Simulation summary

MACE-MPA-0 (machine-learned potential) run on Y2Cu2Ga (space group C2/c), (010) surface, 10.8 Å film finished: surface formation energy = 1.17 J/m2
r2SCAN run on Ag2InBS4 (space group I-4), (100) surface, 11.1 Å film finished: surface formation energy = 0.69 J/m2
PET-OMAD-S (machine-learned potential) run on Ba8AuIn2 (001) surface (space group C2/m, monoclinic), d_slab = 15.1 Å finished: surface formation energy = 0.36 J/m2
HSE06 run on SrNbO3 (space group I4/mcm), (100) surface, 5.7 Å film (remark: doubtful: it includes the strain energy of another functional's geometry) finished: surface formation energy = 1.27 J/m2
PET-OMat-S (machine-learned potential) run on Zr3TiN4 (100) surface (space group I4/mmm, tetragonal), d_slab = 6.7 Å finished: surface formation energy = 1.10 J/m2
PBEsol run on Ti2Bi (100) surface (space group I4/mmm, tetragonal), d_slab = 10.2 Å finished: surface formation energy = 1.47 J/m2
r2SCAN+SOC run on BaAgBi (11-20) surface (space group P-6m2, hexagonal), d_slab = 4.9 Å (remark: doubtful: it includes the strain energy of another functional's geometry) finished: surface formation energy = 0.60 J/m2
HSE06 run on ScRhCuAl (space group F-43m), (110) surface, 13.1 Å film (remark: doubtful: it includes the strain energy of another functional's geometry) finished: surface formation energy = 1.45 J/m2